compound; case; functional; remark; ground-state IAO charge of Si [e]
SiO2/Si(001) (model 3); "Si atom (bonded to 4 O at 1.61 to 1.62 Å; 5.8 Å into the amorphous SiO2 from the interface) in a stack"; DFT-HSE06; one small model of the interface; 1.85
HfO2-on-SiO2 dielectric stack on the (110) surface of silicon; "Si atom (bonded to 3 O at 1.62 to 1.64 Å and 1 Si at 2.36 Å; 1.3 Å from the defect's centre; 2.3 Å into the amorphous SiO2 from the SiO2/HfO2 interface nearest the channel's upper face) at an O vacancy (charge 0; 1.6 Å into the amorphous SiO2 from the SiO2/HfO2 interface nearest the channel's upper face) in a stack"; DFT-HSE06; one small model of the interface; 1.40
SiO2 on 3C-SiC(001); "Si atom (bonded to 4 O at 1.61 to 1.64 Å; 4.0 Å into the amorphous SiO2 from the interface) in a stack"; DFT-HSE06; one small model of the interface; 1.85
Si4O5N2 on (001) silicon; "Si atom (bonded to 2 O at 1.60 Å and 2 N at 1.71 to 1.73 Å; 1.7 Å into the amorphous Si4O5N2 from the interface) in a stack"; DFT-HSE06; one small model of the interface; 1.65